{"compound": "reaction Al(CH3CH(CH2)CH3)2(CH3CH(CH3)O)* → Al(CH3CH(CH2)CH3)2* + CH3CH(CH3)O* on Al-terminated Al3Ti(110)", "method": "harmonic transition-state theory on optB88-vdW//rev-vdW-DF2", "remark": "the same calculation in rev-vdW-DF2 missed its lab check on barriers", "200 °C forward rate constant, log10(k/s⁻¹)": 4.6, "300 °C forward rate constant, log10(k/s⁻¹)": 6.0, "400 °C forward rate constant, log10(k/s⁻¹)": 7.0, "common logarithm of the rate constant of the back reaction in s⁻¹ per site, at 300 °C and unit coverages": 7.5, "log10 of the reactive sticking probability at 300 °C": 0.0}
{"compound": "ferroelectric orthorhombic zirconium dioxide", "system": "Pb_Zr", "method": "r²SCAN", "remark": "this charge state isn't settled", "shortest Pb–O bond length, q = +2 [Å]": 2.06, "Pb displacement from the ideal lattice site, charge state +2 [Å]": 0.13}
{"compound": "Si2N2O", "space_group": "Cmc21", "system": "Zn on Si's site, in its lowest form at each charge", "method": "HSE", "remark": "the supercell may bias an open shell's anisotropy; not checked against measurements", "∂E^f/∂ε_biax, (001) plane, tensile ε > 0, q = -1, E_F = VBM [meV/%]": -169, "strain derivative of the defect formation energy under uniaxial tension along [100], charge state -1, Fermi level at the VBM [meV/%]": -104}
{"compound": "S substituting for Sc at the Σ5 (210)[001] symmetric tilt grain boundary in L12 Al3Sc", "system": "one solute atom per 1.12 nm²", "method": "r²SCAN", "remark": "not checked against measurements; a lower, rearranged form isn't counted", "Rice-Wang ΔW_sep per solute, no solute migration to a better surface site after cleavage (< 0 embrittling) [eV]": -1.31, "segregation-induced change in ideal work of fracture per unit area, solute staying at its as-cleaved site [J/m²]": -0.19, "surface binding energy of the solute with respect to a substitutional site in bulk Al3Sc, solute left in place on cleavage, negative for binding [eV]": -2.62}
{"compound": "monoclinic HfO2", "space_group": "P21/c", "system": "N on O's site next to Si on Hf's site, charge 0, spin 1/2, on the O site with 4 Hf at a mean 2.20 Å, about C1 symmetry, nucleus: Hf with 6 O at 2.01 to 2.30 Å and 1 N at 2.38 Å, 2.38 Å from the atom with the most spin", "method": "HSE", "remark": "this charge is never the stable one; the isotropic part lacks core polarization", "isotropic hyperfine coupling constant of ¹⁷⁷Hf [MHz]": -3.90, "b(¹⁷⁷Hf) in A∥ = a + 2b [MHz]": 1.02}
{"compound": "4H-silicon carbide", "system": "Ir_Si, 4H structure, h site of the Si sublattice, defect charge +1, scattering by free carriers omitted, mean over directions", "method": "PBEsol (partly with r2SCAN force constants) + T-matrix and Boltzmann transport", "remark": "the same calculation in r2SCAN missed its lab check on dopants that give free carriers; the defect's scattering is probably a little low; from a small supercell, whose images affect the defect strongly; the force constants are rough", "phononic thermal conductivity at 300 K with 1 × 10¹⁷ defects per cubic centimeter [W/m·K]": 419, "phonon thermal conductivity at 300 K and a defect density of 1 × 10¹⁸ cm⁻³ [W/m·K]": 386, "lattice thermal conductivity at 300 K for a defect concentration of 1 × 10¹⁹ cm⁻³ [W/m·K]": 288, "κ_ph (T = 300 K, N_def = 1 × 10²⁰ cm⁻³) [W/m·K]": 131}
{"compound": "F/NH-terminated β-Si3N4(0001) (6.0 F/nm², 6.0 NH/nm²)", "system": "etch step (*N)2(*NH)SiF + HF(g) + NH3(g) → (*N)2SiF2···*NH2 + NH3(g) (HF adding across the Si-N back bond (to *NH), with NH3 as the proton's relay), in-plane cell area of 1.50 nm²", "method": "HSE06-D3(BJ)//r2SCAN+rVV10", "remark": "r2SCAN+rVV10 missed its lab check on barriers", "forward barrier from the adsorbed state [eV]": 1.25, "transition-state energy relative to the separated reactants [eV]": 0.11, "reverse barrier from the adsorbed products [eV]": 0.27, "overall energy barrier (largest increase from any state to a subsequent one, including desorption) [eV]": 1.46}
{"compound": "gas-phase reaction MnCl(CO)5 → Mn(CO)5 + Cl", "method": "a collision-limit estimate on r2SCAN-D4//PBE0-D3(BJ)", "remark": "not checked against measurements", "common logarithm of an upper bound on the high-pressure-limit rate constant in s⁻¹ at 200 °C": -15.8, "common logarithm of an upper bound on the high-pressure-limit rate constant in s⁻¹ at 300 °C": -10.0, "common logarithm of an upper bound on the high-pressure-limit rate constant in s⁻¹ at 400 °C": -6.0}